First-principles data

We ran ωB97X-D3(BJ) on gaseous In(MeCp)Me2⁺ (doublet, cation of: dimethyl(methylcyclopentadienyl)indium) and found that its minimum stockholder (Hirshfeld) spin population summed over the atoms of one methyl ligand is 0.00 and its highest Hirshfeld spin density on any one methyl ligand is 0.04.
When gaseous Ga(MeCp)Me2⁻ (doublet, anion of: dimethyl(methylcyclopentadienyl)gallium) is calculated with ωB97X-D3(BJ), the minimum stockholder (Hirshfeld) spin population summed over the atoms of one methyl ligand is 0.09 and the highest Hirshfeld spin density on any one methyl ligand is 0.10.
We ran ωB97X-D3(BJ) on gaseous Ta(O)Me3⁺ (doublet, cation of: trimethyloxotantalum) and found that its minimum stockholder (Hirshfeld) spin population summed over the atoms of one methyl ligand is 0.02 and its highest Hirshfeld spin density on any one methyl ligand is 0.75.